Q: What does rSCAN give for SnSrS₃ [P6₃/mmc, hexagonal]?
A: The computed smallest direct gap is 0.288 eV.

Task: estimate the DFT-PBEsol result for SnSiO₄ [P2₁, monoclinic].
Answer: computed band gap 2.52 eV

Q: What does PW91 give for In₃Sc₄N₇ [R3̄m, rhombohedral] (R-3m order with 29% unlike pairs)?
A: The computed smallest direct gap is 1.624 eV.

Q: What does PBE+U give for InGdOSe₂ [P4/nmm, tetragonal]?
A: The computed gap between filled and empty bands at the mesh's k-points, which can be wider than the band gap (0 if under 0.1 eV) is 0.70 eV.

Task: estimate the DFT-PBE result for α-quartz SiO2 [P3121] (-0.75% biaxial strain in the (0001) plane) (remark: doubtful).
Answer: hole mass (harmonic mean over directions) 3.429 m_e

Task: estimate the r²SCAN+rVV10 result for strontium stannate [P6₃mc, hexagonal].
Answer: hole mass (harmonic mean over directions) 1.875 m_e

Task: estimate the DFT (LDA) result for a sheet of MoWTe4.
Answer: lattice constant a 3.482 Å, lattice constant b 6.032 Å, mean distance to the nearest neighbour 2.700 Å and height between the outermost atoms 3.610 Å

Q: What does DFT-PBEsol give for thallium hexafluorosilicate [Fm3̄m, cubic] (-3% biaxial strain in the (111) plane, other dimensions held)?
A: The mean distance to the nearest neighbour is 1.971 Å, the shortest distance from F to its first shell of neighbours is 1.703 Å and the longest distance from F to its first shell of neighbours is 1.703 Å.